Compound  Space group  Case  Method  Remark  Result
LiTlCl2  Cmcm, No. 63  -  r2SCAN  -  calculated minimum direct energy gap 4.171 eV
SrY2O4  Pnma  -  PBEsol  -  formation enthalpy -3.4 eV/atom
Zr2PdSb3  P-4m2  -  PET-MAD-S 1.6 (machine-learned potential)  -  lowest zone-center optical phonon frequency (negative if imaginary) 51.40 1/cm
Y2C3N6  C2/m  -3% biaxial strain in the (001) plane  PBEsol  -  lowest zone-center optical phonon frequency (negative if imaginary) 115.5 1/cm
Rb2TaNbO6  R3m  -  DD-r²SCANH  -  calculated minimum direct energy gap 4.096 eV
MgYIr4  F-43m  -  r2SCAN  -  D(E) averaged from about 0.2 eV below to about 0.2 eV above E_F 0.865 states/eV per atom; directionally averaged bare plasma frequency 3.513 eV; bulk resistivity × MFP, directional mean 13.44 10⁻¹⁶ Ω m²
TiIn3  I4/mmm, No. 139  -  BEEF-vdW  -  average volume per atom 22 Å3/atom
InGa2Al  R-3m, No. 166  -  PBEsol  -  stiffness matrix element C44 -1.24 GPa; directionally averaged bare plasma frequency 10.49 eV; bare in-plane plasma frequency ω_p,ab 10.39 eV; unscreened plasma frequency along c 10.69 eV; bulk resistivity × MFP, directional mean 6.388 10⁻¹⁶ Ω m²; basal-plane ρλ 6.578 10⁻¹⁶ Ω m²
RbTlI2O6  Pm, No. 6  -  MS0  -  average volume per atom 19 Å3/atom
Cs2K2ZnBi2  R-3m  -  HSE06  -  highest Gamma-point phonon wavenumber of the calculated cell 243.7 1/cm
LaH2I  R-3m, No. 166  -  rVV10  -  conduction-band effective mass 2.07 m0
CaMo2O5  P2_1/m, No. 11  ε_biax = +1.5% in the (100) plane  HSE06  doubtful: the cell isn't fully relaxed  energy difference ΔE with respect to the unstrained lattice 4.809 meV/atom; mean in-plane normal stress in the tension-positive convention 3.842 GPa